| crystal | case | functional | remark | result |
|---|---|---|---|---|
| (101)-oriented α-cristobalite SiO₂ with 4.9 single surface silanol groups per square nanometer | etch step (*O)3SiBr + HF(g) + H2O(g) → (*O)3SiF + HBr(g) + H2O(g) (HF replacing Br, with H2O as the proton's relay), supercell cross-section 1.63 nm² | HSE06-D3(BJ)//r2SCAN+rVV10 with a CCSD(T) cluster correction | r2SCAN+rVV10 missed its lab check on barriers; a higher saddle may lie on the way; a lower path may exist; the saddle covers only part of the step | energy barrier from the adsorbed reactants to the transition state 1.48 eV; relative TS energy (separated reactants = 0) 0.29 eV; reverse barrier from an intermediate 1.51 eV |
| Si(001) surface with a 2×1 surface unit cell and Cl termination | reaction SiH3(g) + Cl* → SiH3Cl(g) (abstraction by a radical) at a surface Si atom, periodic surface cell, 2.36 nm² | HSE06-D3(BJ)//r2SCAN+rVV10 with a ωB97M-V cluster correction | r2SCAN+rVV10 missed its lab check on barriers; a barrierless path may exist | activation barrier from the adsorbed state 0.25 eV; saddle-point energy relative to the separated reactants 0.10 eV; reverse barrier from the adsorbed products 0.94 eV; max(E_j − E_i) over all states i and later states j of the reaction path, including the desorbed state 0.31 eV |
| otherwise H-covered Si(110) | reaction Br* + H* → HBr(g) (recombinative desorption) at two bonded surface atoms (Si-Br and Ge-H), 1.25 nm² cell | HSE06-D3(BJ)//r2SCAN+rVV10 with a CCSD(T) cluster correction | r2SCAN+rVV10 missed its lab check on barriers | E_a 2.50 eV; reverse barrier from the adsorbed products 0.04 eV; max(E_j − E_i) over all states i and later states j of the reaction path, including the desorbed state 2.78 eV |
| a-Si₃N₄ slab terminated by NH₂ (4.3 nm⁻²) and NH (4.3 nm⁻²) | reaction N-H* + IiPr → N* and (IiPr·H)* (IiPr = 1,3-diisopropylimidazol-2-ylidene), simulation cell cross-section 2.33 nm² | rev-vdW-DF2//r2SCAN+rVV10 | r2SCAN+rVV10 missed its lab check on barriers; its edge-sharing tetrahedra may be unusually reactive; one patch of a glass that a learned potential made; the slab has a lower form | E_a from the adsorbed state 0.48 eV; E_TS − E(separated reactants) -0.56 eV |
| amorphous HfO2 with 6.7 OH per nm² | etch step *Hf + *OH + HF(g) → *Hf-F + H2O(g) (HF turning OH into H2O), 1.19 nm² cell | HSE06-D3(BJ)//r2SCAN+rVV10 | not checked against measurements; one patch of a glass that a learned potential made; other bonds change too | activation barrier from an intermediate 0.27 eV; transition-state energy vs. reactants at infinite separation -0.74 eV; reverse barrier from the adsorbed products 0.66 eV |
| clean Ge(111)-2×2 with adatoms | reaction B2H6(g) → BH3* + BH3(g) (dissociative adsorption; one BH3 stays on the Ge rest atom) at an adatom and the nearest rest atom (bare Ge and bare Ge), 1.66 nm² cell | r2SCAN+rVV10 | this method missed its lab check on barriers; the products lie above the transition state; the saddle covers only part of the step | activation barrier from the adsorbed state 0.33 eV; saddle-point energy relative to the separated reactants 0.04 eV; max(E_j − E_i) over all states i and later states j of the reaction path, including the desorbed state 1.18 eV |
| Pt(111) with a terrace F coverage of 8.4 nm⁻² | etch step *PtF4 + *F → PtF5(g) (the Pt is an adatom, and takes F from the terrace), 1.07 nm^2 surface supercell | rev-vdW-DF2//r2SCAN+rVV10 | not checked against measurements; a higher saddle may lie on the way; its electronic state is in doubt | E_a 0.59 eV; reverse barrier from the adsorbed products 0.40 eV |
| otherwise clean GaN(101̄0) surface | reaction H* + H* → H2(g) (recombinative desorption) at two top atoms that surface each other across a trough (Ga-H and N-H), periodic surface cell, 1.32 nm² | rev-vdW-DF2//r2SCAN+rVV10 | r2SCAN+rVV10 missed its lab check on barriers | E_a 1.31 eV; reverse barrier from the adsorbed products 0.13 eV; max(E_j − E_i) over all states i and later states j of the reaction path, including the desorbed state 1.31 eV |
| strained Si(001)-2x1:H (−1.5% in-plane, negative for compression) | reaction C (second layer) + Si (top layer) → C (top layer) + Si (second layer) (direct exchange between the top two layers; the two bonded atoms swap places directly, with no adatom or vacancy to help), periodic surface cell, 2.29 nm² | HSE06-D3(BJ)//r2SCAN+rVV10 | not checked against measurements; a spin crossing wasn't calculated; a structure isn't fully relaxed; its electronic state is in doubt | E_a 3.09 eV; activation energy of the reverse reaction 3.47 eV |